Calculated properties

| Compound | Space group | System | Functional | Remark | Result |
|---|---|---|---|---|---|
| tetragonal BaSbSr | I4/mmm | - | r²SCAN | - | average volume per atom 39.8 Å³/atom |
| orthorhombic IrO₄Ru | Cmmm | +1% [010] uniaxial strain | PBEsol | - | electronic DOS in a window of about ±0.2 eV centered on the Fermi energy 0.476 states/eV per atom; energy difference ΔE with respect to the unstrained lattice 1.277 meV/atom; uniaxial stress (tension positive) 4.312 GPa |
| V2MoNi | P4/mmm | at 3 GPa | PBEsol | - | electronic DOS in a window of about ±0.2 eV centered on the Fermi energy 1.250 states/eV per atom |
| trigonal PtS₂Se₂Ti | P3̄m1 | -2.25% biaxial strain in (112̄0), no Poisson relaxation | r2SCAN+rVV10 | - | energy difference ΔE with respect to the unstrained lattice 7.079 meV/atom; average in-plane stress (σ_xx + σ_yy)/2 (tensile > 0) -2.545 GPa |
| tetragonal O₄SeZn | I4₁/a | -0.75% [100] uniaxial strain | r2SCAN+D3(BJ) | - | ρ 5.018 g/cm^3; ⟨d_NN⟩ 1.717 Å; d_min(Zn–first shell) 1.999 Å; longest Zn–neighbour distance in the first coordination sphere 2.001 Å |
| triclinic GaHg₂NaS₄ | P1 | - | PET-OMat-S (machine-learned potential) | - | polycrystalline transverse sound velocity 1.622 km/s; elastic Debye temperature θ_D 184.6 K |
| tetragonal LaPb₂PtSi | I4mm | - | HSE12 | - | electronic DOS in a window of about ±0.2 eV centered on the Fermi energy 0.234 states/eV per atom |
| tetragonal FePt₄Zn | P4/mmm | - | LDA | doubtful: it includes the strain energy of another functional's geometry | formation energy per atom -0.29 eV/atom |